Simulation summary

When SrMgSbCl (R3̄m, No. 166) is calculated with a search for surface states (r2SCAN+rVV10), the calculated energy range of the band gap covered by surface states is 0.00 eV, the calculated extension of filled surface states into the gap from the valence band edge is 0.00 eV and the calculated band gap narrowing due to unoccupied surface states is 0.00 eV.

When 3C-SiC (F-43m) (face: (1 1 0), atoms: as cut) is calculated with a search for surface states (r2SCAN), the calculated energy range of the band gap covered by surface states is 1.42 eV, the calculated extension of filled surface states into the gap from the valence band edge is 0.80 eV and the calculated band gap narrowing due to unoccupied surface states is 0.62 eV.

When CuBe₂AlTe₄ (I4̄, No. 82) is calculated with a search for surface states (r2SCAN+rVV10), the calculated energy range of the band gap covered by surface states is 0.57 eV, the calculated extension of filled surface states into the gap from the valence band edge is 0.00 eV and the calculated band gap narrowing due to unoccupied surface states is 0.57 eV.

We ran a search for surface states (r2SCAN) on orthorhombic zinc germanium nitride (Pna2₁, No. 33) (remark: may differ on a face or cut of like energy) and found that its calculated energy range of the band gap covered by surface states is 0.23 eV, its calculated extension of filled surface states into the gap from the valence band edge is 0.15 eV and its calculated band gap narrowing due to unoccupied surface states is 0.08 eV.

When BeSi₄O₉ (C2, No. 5) is calculated with a search for surface states (r2SCAN), the calculated energy range of the band gap covered by surface states is 0.93 eV, the calculated extension of filled surface states into the gap from the valence band edge is 0.45 eV and the calculated band gap narrowing due to unoccupied surface states is 0.48 eV.

When IrSiSe (P2₁/c, No. 14) is calculated with a search for surface states (r2SCAN), the calculated energy range of the band gap covered by surface states is 0.33 eV, the calculated extension of filled surface states into the gap from the valence band edge is 0.00 eV and the calculated band gap narrowing due to unoccupied surface states is 0.33 eV.

When ZrTe₃O₈ (Ia3̄, No. 206) is calculated with a search for surface states (r2SCAN) (remark: a learned potential puts a cut that couldn't be used 0.10 J/m² lower; the crystal distorts in a learned potential), the calculated energy range of the band gap covered by surface states is 0.95 eV, the calculated extension of filled surface states into the gap from the valence band edge is 0.69 eV and the calculated band gap narrowing due to unoccupied surface states is 0.26 eV.

When Mg₃SeS₂ (Cmcm, No. 63) is calculated with a search for surface states (r2SCAN+rVV10) (remark: may differ on a face or cut of like energy), the calculated energy range of the band gap covered by surface states is 0.56 eV, the calculated extension of filled surface states into the gap from the valence band edge is 0.00 eV and the calculated band gap narrowing due to unoccupied surface states is 0.56 eV.

When Ba₂(SO₄)₂·H₂O (P3₁, No. 144) (face: (1 1 0)) is calculated with a search for surface states (r2SCAN) (remark: may differ on a face or cut of like energy), the calculated energy range of the band gap covered by surface states is 0.63 eV, the calculated extension of filled surface states into the gap from the valence band edge is 0.58 eV and the calculated band gap narrowing due to unoccupied surface states is 0.04 eV.

When BaMg₂CdAl₂Ge₂O₁₀F₂ (C2, No. 5) is calculated with a search for surface states (r2SCAN), the calculated energy range of the band gap covered by surface states is 0.07 eV, the calculated extension of filled surface states into the gap from the valence band edge is 0.07 eV and the calculated band gap narrowing due to unoccupied surface states is 0.00 eV.

We ran a search for surface states (r2SCAN) on Mg3PN (Pnma) (face: (1 2 1)) and found that its calculated energy range of the band gap covered by surface states is 0.44 eV, its calculated extension of filled surface states into the gap from the valence band edge is 0.00 eV and its calculated band gap narrowing due to unoccupied surface states is 0.44 eV.

When Y₂GeO₅ (yttrium oxyorthogermanate) (C2/c, No. 15) is calculated with a search for surface states (r2SCAN) (remark: may differ on a face or cut of like energy), the calculated energy range of the band gap covered by surface states is 0.42 eV, the calculated extension of filled surface states into the gap from the valence band edge is 0.26 eV and the calculated band gap narrowing due to unoccupied surface states is 0.16 eV.

We ran a search for surface states (r2SCAN+rVV10) on HgCdAl4Te8 (C2) and found that its calculated energy range of the band gap covered by surface states is 0.53 eV, its calculated extension of filled surface states into the gap from the valence band edge is 0.31 eV and its calculated band gap narrowing due to unoccupied surface states is 0.21 eV.

When calcite-type indium borate (R3̄c, No. 167) is calculated with a search for surface states (r2SCAN), the calculated energy range of the band gap covered by surface states is 0.72 eV, the calculated extension of filled surface states into the gap from the valence band edge is 0.56 eV and the calculated band gap narrowing due to unoccupied surface states is 0.16 eV.

When GaPO₄ (gallium phosphate) (I4̄, No. 82) is calculated with a search for surface states (r2SCAN) (remark: may differ on a face or cut of like energy), the calculated energy range of the band gap covered by surface states is 1.68 eV, the calculated extension of filled surface states into the gap from the valence band edge is 1.36 eV and the calculated band gap narrowing due to unoccupied surface states is 0.31 eV.

When CuAlTe2 (Pna21) is calculated with a search for surface states (r2SCAN+rVV10) (remark: may differ on a face or cut of like energy), the calculated energy range of the band gap covered by surface states is 0.39 eV, the calculated extension of filled surface states into the gap from the valence band edge is 0.00 eV and the calculated band gap narrowing due to unoccupied surface states is 0.39 eV.